Simulation summary

With r2SCAN+rVV10, we obtain for the reaction MoOF4 → MoOF3* + F* on wurtzite-type CoO(0001) surface with a bridging OH coverage of 5.7 nm⁻² (model of the native oxide of Co) (A = 1.40 nm² per cell) (remark: other bonds change too) a transition-state Bader charge of the reacting Co atom of 1.29 e, a transition-state Bader charge of the reacting O atom of -1.00 e, a transition-state Bader charge of the reacting Mo atom of 2.88 e and a transition-state Bader charge of the reacting F atom of -0.78 e.

Calculations on the reaction butanal → C4H7O* + H* (by C-H scission) on pristine Co(0001) (A = 0.84 nm² per cell) with r2SCAN+rVV10 yield a transition-state Bader charge of the reacting Co atom of 0.03 e, a transition-state Bader charge of the reacting C atom of 0.43 e and a transition-state Bader charge of the reacting H atom of -0.09 e.

With r2SCAN+rVV10, we obtain for the reaction O-Co(C5H5)* + H2O → O-Co(OH)* + CpH (co-reactant's ligand exchange; following O-H* + CoCp2 → O-Co(C5H5)* + CpH; the grafted Co is bonded to one O and one OH of the surface) on hydroxylated α-cristobalite SiO₂(101) with 4.9 single silanols per nm² (A = 1.63 nm² per surface cell) (remark: the reference surface isn't in its lowest form; the reference surface relaxed to a lower form) a transition-state Bader charge of the reacting Co atom of 1.30 e, a transition-state Bader charge of the reacting O atom of -1.19 e and a transition-state Bader charge of the reacting H atom of 0.40 e.